Calculated properties

r2SCAN+rVV10 predicts that the reaction CH3O3S* + H2 → MeSO3H + H* at a full inhibitor layer of methanesulfonic acid (bound by MeSO3H + OH* → CH3SO3* + H2O; 0.7 per nm²) on methylated a-SiO₂ (SiOCH model) with 2.8 Si-CH₃ and 1.4 OH per nm² (surface cell area 1.45 nm²) (remark: one patch of a glass that a learned potential made; the slab may have a lower form) has a H-O distance at the transition state (a bond that the reaction forms) of 1.03 Å, a H-Si distance at the transition state (a bond that the reaction forms) of 1.53 Å, a H-H distance at the transition state (a bond that the reaction breaks) of 1.28 Å, a O-Si distance at the transition state (a bond that the reaction breaks) of 2.01 Å, a lower bound on the transition state's imaginary frequency of 67 cm-1 and a zero-point correction to the transition-state energy (relative to the separated reactants) of 0.21 eV.